DFT results

We ran PBEsol on neutral interstitial boron in rhombohedral Nb₂CN (R3̄m) (28 atoms per supercell, pure elements as reference) and found that its defect formation energy is 3.30 eV.
We ran PBEsol on orthorhombic perovskite MgGeO₃ and found that its shear modulus (Hill average) is 114.8 GPa, its Young's modulus (Hill average) is 288.1 GPa, its Poisson's ratio (Hill average) is 0.255, its longitudinal speed of sound in a polycrystal is 8.212 km/s and its transverse speed of sound in a polycrystal is 4.712 km/s. In the lab, MgGeO3 (ilmenite structure, R-3) shows a longitudinal speed of sound of 7.97 km/s (polycrystal) and a transverse speed of sound of 4.21 km/s (polycrystal).
When half-Heusler PtScSb is calculated with MACE-MPA-0 (machine-learned potential), the bulk modulus is 114 GPa.
When the (112̄0) surface of ferroelectric NbLiO₃ (5.2 Å thick film) is calculated with HSE06@PBE, the ionization energy is 7.52 eV.